Computed values

formula  space group  case  functional  remark  result
one Mn atom on substrate-free monolayer 1H-WSe₂ with an isolated O_Se point defect in the top Se sublayer  -  -  HSE06+rVV10 on r2SCAN+rVV10 geometries  the same calculation in r2SCAN+rVV10 missed its lab check  E_sheet + E_free atom − E_sheet+atom at the most stable site 0.91 eV; transition-state energy relative to the isolated atom, for passage through the sheet 1.72 eV; relative energy of the deepest site (zero: adatom on pristine sheet) -0.64 eV; energy change from an adatom on the pristine sheet to the transition state for crossing the sheet 1.99 eV
an isolated pair of neutral P and Br atoms  -  lowest electronic state found, the interaction energy over the bare nuclei's repulsion  scalar-relativistic r2SCAN  not checked against measurements  screening function at an interatomic distance of 1.1 Å 0.00962; screening function at an interatomic distance of 1.2 Å 0.00677; screening function at an interatomic distance of 1.3 Å 0.00456; screening function at an interatomic distance of 1.4 Å 0.00290; screening function at an interatomic distance of 1.5 Å 0.00168; screening function at an interatomic distance of 1.6 Å 0.000795
stack of 7 MoS₂ monolayers arranged as AbA BcB CaC AbA BcB CaC AbA  -  stacking listed bottom to top, anions in uppercase  rev-vdW-DF2 with spin-orbit coupling  not checked against measurements  V_2 − V_1 (mean electrostatic potential at each layer's atoms, layers numbered from the bottom) -53.0 mV; V_3 − V_2 (mean electrostatic potential at each layer's atoms, layers numbered from the bottom) -63.1 mV; V_4 − V_3 (mean electrostatic potential at each layer's atoms, layers numbered from the bottom) -63.1 mV; V_5 − V_4 (mean electrostatic potential at each layer's atoms, layers numbered from the bottom) -63.1 mV; V_6 − V_5 (mean electrostatic potential at each layer's atoms, layers numbered from the bottom) -63.3 mV; V_7 − V_6 (mean electrostatic potential at each layer's atoms, layers numbered from the bottom) -71.4 mV
the reaction CH3CHCHC* → CH2CHCHC* + H* on Si-terminated CoSi2(111)  -  -  rev-vdW-DF2  not checked against measurements  surface reaction energy ΔE, each adsorbate in its own cell 0.33 eV
bare W(110)  -  reaction C4H7O* + H2 → butanal + H* at a full inhibitor layer of butanal (bound by butanal → C4H7O* + ½ H2; 4.0 per nm²), 1.48 nm² cell  rev-vdW-DF2//r2SCAN+rVV10  r2SCAN+rVV10 missed its lab check on layers' densities and losses; a lower path may exist; the saddle may be that of another motion  activation barrier from the adsorbed state 1.14 eV; apparent barrier (transition state vs. separated reactants) 1.09 eV
interstitial O near the interface of SiO₂ on Si₀.₇₅Ge₀.₂₅(110) strained to Si  -  0.3 Å into the Si0.75Ge0.25 from interface 1, bonded to 2 Si at charge 0, Fermi level at the VBM of Si0.75Ge0.25, against O2 molecules  DFT-r2SCAN  one site in one model; not checked against measurements  defect formation energy in charge state 0 -4.08 eV
amorphous In-Ga-Zn oxide (In:Ga:Zn = 10:1:1)  -  O atom (bonded to 3 In and 1 Zn; 2.79 Å from the defect) at an O vacancy holding one H (charge +1; as H on metal; the missing O was bonded to 3 In and 1 Zn; nearest metals In at 2.1 Å, In at 2.2 Å, Zn at 2.4 Å, In at 2.8 Å and In at 3.4 Å)  LAK on r2SCAN geometries  such values missed their lab check; a learned potential made the glass  nuclear quadrupole coupling constant C_Q of ¹⁷O 3.90 MHz
Si2N2O  Cmc21  P on Si's site, in its lowest form at each charge  DFT-r2SCAN  not checked against measurements  transition level ε(+/-) measured from the VBM 3.95 eV; pressure coefficient of the (+1/-1) transition level relative to the valence band maximum 51 meV/GPa; linear pressure coefficient of E_CBM − ε(+1/-1) 15 meV/GPa
bixbyite Y₂O₃  -  F_O–Hᵢ complex, in the q = 0 charge state  DFT-r2SCAN  such values missed their lab check  initial-state O 1s core-level binding energy shift relative to the pristine crystal for an atom 1.9 Å from the defect center -0.12 eV; initial-state O 1s core-level binding energy shift relative to the pristine crystal for an atom 2.2 Å from the defect center -0.07 eV; initial-state O 1s core-level binding energy shift relative to the pristine crystal for an atom 2.7 Å from the defect center -0.09 eV; initial-state O 1s core-level binding energy shift relative to the pristine crystal for an atom 4.3 Å from the defect center -0.14 eV; initial-state O 1s core-level binding energy shift relative to the pristine crystal for an atom 4.4 Å from the defect center -0.14 eV; initial-state O 1s ΔBE referenced to the defect-free host (1 atom, distance to defect center 4.5 Å, algebraic minimum over 2 nonequivalent sites at that distance) -0.21 eV
clean AlN(10-10)  -  band of the twist of NH2 bonded to Al and N (mixed with the rock of NH2 bonded to Al and N; one mode per cell) at the reacting site after the step N2H4(g) → N2H3* + H* (at two bonded surface atoms (bare Al and bare N)), cell area 1.2 nm²  rev-vdW-DF2  the product may have lower forms  vibrational frequency in the harmonic approximation 1225 cm-1
anatase TiO₂  -  point defect Al_Ti, charge -1, atom: Ti with 6 O at 1.87 to 2.00 Å, 3.7 Å from the defect  DFT-r2SCAN  -  ground-state Bader charge of Ti 2.32 e; change in Ti Bader charge relative to the perfect crystal -0.01 e
RuAl(110) (clean surface)  -  C atom (bonded to 3 H and C; 3.3 Å above the adsorbate-free surface's top heavy atom; one of 3 alike) of intact adsorbed Si(OEt)4, adsorbed at a surface density of 1.00 × 10¹⁴ per cm²  RPBE ΔSCF on r2SCAN+rVV10 geometries  not checked against measurements; at best metastable, as a reacted form is lower  core-level C 1s binding-energy shift (relative to C bonded to 3 H and C in gaseous Si(OEt)4, after adding the adsorbate-free surface's work function) -1.00 eV
a 5-layer stack of WSe2 in AbA BcB CbC AcA CaC stacking  -  sites lettered from the bottom, anions in capitals  optB86b-vdW  not checked against measurements  interlayer spacing between layers 1 and 2 from the bottom (nearest atomic planes) 3.198 Å; interlayer spacing between layers 2 and 3 from the bottom (nearest atomic planes) 3.187 Å; interlayer spacing between layers 3 and 4 from the bottom (nearest atomic planes) 3.199 Å; interlayer spacing between layers 4 and 5 from the bottom (nearest atomic planes) 3.188 Å
SiO₂(101) (α-cristobalite, 4.9 single silanols per nm² as prepared) after adsorption of HCl to a coverage of 2.5 per nm²  -  1.63 nm² surface cell  r2SCAN+rVV10  from a provisional projection  ICOHP_avg,before of retained Si–O back bonds for surface Si that ends up bonded to 1 added Cl -9.00 eV; ICOHP_avg,after of retained Si–O back bonds for surface Si coordinated by 1 added Cl -8.93 eV
aluminum- and titanium-doped Pca2_1 HfO₂ with the two dopants on 6.25% and 3.12% of the cation sites respectively and 1.56% of the O sites vacant for charge compensation  -  fully relaxed, one Hf₂₉Al₂TiO₆₃ SQS, uniform switching through the tetragonal P4_2/nmc structure  DFT (LDA)  the same calculation in r2SCAN+rVV10 missed its lab check; the tetragonal structure is distorted; real films switch at far lower fields  E_c,int from the path's maximum slope, forward direction 9.0 MV/cm; intrinsic coercive field from the maximum slope of the switching path, backward 11.6 MV/cm
Mo/o-Hf₀.₅Zr₀.₅O₂/Mo stack in short circuit ((001)-oriented Pca2_1 film, (110)-oriented metal)  -  film: ordered alloy of 8 cation planes, electrodes: bcc Mo strained to the film, interfaces: abrupt, single domain, P reference: cubic fluorite, added N at top interface: 1/2 per outermost cation, P direction: toward top interface  LDA on r2SCAN+rVV10 geometries  not checked against measurements  top-interface CBO shift from the stoichiometric-interface value 0.18 eV
H-terminated Si(100)-(2×1), one H per dimer atom  -  etch step (*Ge)(*Si)(*SiH)SiF + HF(g) + H2O(g) → (*Si)(*SiH)SiF2 + *GeH + H2O(g) (HF breaking the Si-Ge back bond, with H2O as the proton's relay; Ge in place of one of the site's Si neighbours), 1.18 nm² surface cell  ωB97M-V//r2SCAN+rVV10  r2SCAN+rVV10 missed its lab check on barriers; a higher saddle may lie on the way; the saddle covers only a later part of the step  activation energy from the adsorbed state 1.28 eV; energy of the transition state relative to the isolated reactants 0.42 eV
bare Ru(0001) versus methylated amorphous SiO2 (a model of SiOCH), with 2.8 Si-CH3 and 1.4 OH per nm²  -  initial uptake of RuO4 after the inhibitor 1,3-dimethylimidazol-2-ylidene (100 Pa; a full layer wherever it stays), precursor at 10 Pa  transition-state theory on optB88-vdW//r2SCAN+rVV10 (no better than guessing on published processes)  r2SCAN+rVV10 missed its lab check on sticking probabilities; first steps on ideal surfaces, not a film's selectivity; one patch of a glass that a learned potential made; the slab may have a lower form; this approach missed its lab check on selectivity; uptake on Ru(0001) may be too high; uptake on SiOCH may be too low  log10(R_Ru(0001)/R_SiOCH) for uptake at 250 °C 10.5; log10(R_Ru(0001)/R_SiOCH) for uptake at 350 °C 9.5
surface step CHCHCHCCHCO* + O* → CCHCHCCHCO* + OH* on the (111) face of iridium  -  -  r2SCAN+rVV10//rev-vdW-DF2  not checked against measurements  surface reaction energy ΔE, each adsorbate in its own cell 0.40 eV
dissociation of adsorbed Cp into adsorbed cyclo[CCHCHCHCH] and an adsorbed H atom on Mo(321)  -  -  r2SCAN+rVV10//rev-vdW-DF2  the same calculation in rev-vdW-DF2 missed its lab check  E_a from the adsorbed reactant 0.70 eV
β-Si3N4  P63/m  Pb on Si's site, charge 0, atom: N with 2 Si at 1.69 Å and 1 Pb at 2.06 Å, 2.1 Å from the defect  DFT-r2SCAN  -  ground-state Bader charge of N -2.04 e; change in N Bader charge relative to the perfect crystal 0.27 e
surface reaction CH₂CC_ads → CH₂_ads + C2_ads over Cu(111)  -  -  rev-vdW-DF2  this method missed its lab check  E_a from the adsorbed reactant 2.03 eV
the gas-phase reaction InMe2(dmp) → InMe2 + dmp  -  dmp: 3-dimethylaminopropyl  a collision-limit estimate on ωB97M-V//PBE0-D3(BJ)  not checked against measurements  log10 of the upper-bound first-order rate constant (s⁻¹) in the high-pressure limit at 200 °C -14.4; log10 of the upper-bound first-order rate constant (s⁻¹) in the high-pressure limit at 300 °C -8.2; log10 of the upper-bound first-order rate constant (s⁻¹) in the high-pressure limit at 400 °C -3.9
a Ga dangling bond (backed by two As and one O) near the interface of Al2O3 on cation-terminated In0.5Ga0.5As(001)  -  0.5 Å into the In0.5Ga0.5As from interface 2, the lower cation-terminated (001) face of In0.5Ga0.5As against Al2O3, total charge 0, reaction: Ga-H + H′2 → Ga-H′ + HH′  r2SCAN+rVV10  one path at one site in one model; not checked against measurements  reverse activation energy 0.71 eV